DFT results

* In2Ga3PSb4 (Cm), neutral In vacancy (site 1 of 2), 30-atom cell, from the pure elements: PBEsol (remark: doubtful) defect formation energy 1.24 eV
* monoclinic Zn₇S₄Se₃ (Cm, monoclinic), neutral S interstitial, 28-atom cell, from the pure elements: PET-OMat-S (machine-learned potential) defect formation energy 1.97 eV
* tetragonal VCo₄Al₅ (P4/mmm, tetragonal), neutral Co vacancy defect (site 2 of 2), 40-atom cell, from the pure elements: PET-OMat-S (machine-learned potential) defect formation energy 1.36 eV
* tetragonal MoFeIr₆ (P4/mmm, tetragonal), neutral Mo vacancy defect, 32-atom cell, from the pure elements: PET-OMat-S (machine-learned potential) (remark: not the ground state) defect formation energy 3.12 eV
* Ba4PdZn3 (Pmm2), neutral Pd vacancy, 32-atom cell, from the pure elements: HSE06 (remark: doubtful: it includes the strain energy of another functional's geometry) defect formation energy 1.81 eV
* Ti2PtPdGe2 (Pm), neutral Pd-on-Pt antisite (site 3 of 4), 48-atom cell, from the pure elements: r2SCAN defect formation energy 0.90 eV
* tetragonal Mg₄Pd₃In (P4/mmm, tetragonal), neutral In-on-Pd antisite defect (site 1 of 3), 32-atom cell, from the pure elements: PBEsol defect formation energy 1.34 eV
* orthorhombic GaAl₅P₃Sb₃ (Pmm2, orthorhombic), neutral P-on-Al antisite defect (next to 4 P), 24-atom cell, from the pure elements: r2SCAN defect formation energy 3.17 eV
* tetragonal Ag₂Cu₃ (P4₂/m, tetragonal), neutral Ag vacancy defect, 30-atom cell, Ag-rich: vdW-DF2 (remark: doubtful: it includes the strain energy of another functional's geometry) defect formation energy -0.37 eV
* tetragonal RbMnSe₂ (I4̄m2, tetragonal), neutral Rb vacancy defect, 36-atom cell, from the pure elements: LDA (remark: doubtful: it includes the strain energy of another functional's geometry) defect formation energy 2.63 eV
* Sr6Sn2O (P21/c), neutral Sr-on-Sn antisite, 36-atom cell, from the pure elements: PBEsol+D3 (remark: doubtful: it includes the strain energy of another functional's geometry) defect formation energy 4.14 eV
* tetragonal CaAu₂GaGe (P4/nmm, tetragonal), neutral Ge vacancy defect, 30-atom cell, from the pure elements: PBEsol defect formation energy 1.28 eV
* tetragonal ScTi₂PtN (I4/mcm, tetragonal), neutral Sc vacancy defect, 30-atom cell, from the pure elements: PET-OMAD-S (machine-learned potential) defect formation energy 3.92 eV
* cubic ZrTaCo₄ (F4̄3m, cubic), neutral Ta-on-Zr antisite defect, 24-atom cell, from the pure elements: HSE06 (remark: doubtful: it includes the strain energy of another functional's geometry) defect formation energy -0.19 eV
* monoclinic LaAu₆ (C2/c, monoclinic), neutral Au vacancy defect (site 1 of 3), 28-atom cell, Au-rich: HSE06 (remark: doubtful: it includes the strain energy of another functional's geometry) defect formation energy 0.80 eV
* PdCo₂Ta₄Se₁₂, neutral Co-on-Se antisite defect (site 3 of 6) in a sheet, 38-atom cell, from the pure elements: r2SCAN (remark: doubtful: it includes the strain energy of another functional's geometry) defect formation energy 3.68 eV
* triclinic GaAl₆P₃As₄ (P1̄, triclinic), neutral Al vacancy defect (next to 3 As and 3 P), 28-atom cell, from the pure elements: HSE06 (remark: doubtful: it includes the strain energy of another functional's geometry) defect formation energy 1.99 eV
* Cd3S2Se (Immm), neutral O interstitial, 30-atom cell, from the pure elements: PBEsol defect formation energy -0.93 eV
* orthorhombic RbKAgP (Amm2, orthorhombic), neutral Ag-on-Rb antisite defect, 32-atom cell, from the pure elements: optPBE-vdW (remark: doubtful: it includes the strain energy of another functional's geometry) defect formation energy 1.25 eV
* trigonal CoAu₃Al₆ (P3m1, trigonal), neutral Au vacancy defect (next to 8 Al and 3 Au), 40-atom cell, from the pure elements: OFR2 (remark: doubtful: it includes the strain energy of another functional's geometry) defect formation energy 1.32 eV
* Ca2Pt6Si3 (P31m), neutral Pt vacancy (10-fold site), 33-atom cell, from the pure elements: r2SCAN defect formation energy 1.57 eV
* La2HfZrPt2 (C2/c), neutral Pt-on-Hf antisite, 24-atom cell, from the pure elements: PET-MAD-S 1.6 (machine-learned potential) defect formation energy -0.08 eV
* trigonal CsMnVCl₆ (P312, trigonal), neutral Cs interstitial, 27-atom cell, from the pure elements: GAM (remark: doubtful: it includes the strain energy of another functional's geometry) defect formation energy -2.25 eV
* hexagonal MnPd₃ (P6₃/mmc, hexagonal), neutral interstitial C atom, 24-atom cell, Pd-rich: PBEsol defect formation energy 0.81 eV
* triclinic In₇N₆As (P1, triclinic), neutral N vacancy defect (site 3 of 6), 28-atom cell, from the pure elements: PET-OMat-S (machine-learned potential) defect formation energy 0.98 eV
* rhombohedral Fe₃NiSi₄ (R3, rhombohedral), neutral Ni vacancy defect, 32-atom cell, from the pure elements: r2SCAN defect formation energy 1.22 eV
* CaW2B6 (Immm), neutral Ca-on-W antisite, 27-atom cell, from the pure elements: PET-MAD-S 1.6 (machine-learned potential) defect formation energy 4.02 eV
* monoclinic Sr₂Nb₂O₇ (C2/m, monoclinic), neutral Nb vacancy defect, 33-atom cell, from the pure elements: SevenNet-l3i5 (machine-learned potential) defect formation energy 12.42 eV
* orthorhombic Mo₁₂Ir₂PtAl (Pmm2, orthorhombic), neutral interstitial H atom, 32-atom cell, from the pure elements: MS-PBEl (remark: doubtful: it includes the strain energy of another functional's geometry) defect formation energy 0.55 eV
* tetragonal Ba₂Sr₂Cu (P4/mmm, tetragonal), neutral Cu vacancy defect, 30-atom cell, from the pure elements: r2SCAN+rVV10 defect formation energy -0.20 eV
* tetragonal LaRh₂P₂ (P4/nmm, tetragonal), neutral La vacancy defect, 40-atom cell, from the pure elements: r2SCAN defect formation energy 5.12 eV
* hexagonal VWRh₆ (P6̄m2, hexagonal), neutral interstitial C atom, 24-atom cell, from the pure elements: PBEsol defect formation energy 1.73 eV